Formula, Symmetry, System, Method, Calculated bandgap [eV]
trigonal BeHgCdTe₃ (112̄0) surface, P3m1, 6.7 Å thin film, HSE06@PBE, 1.98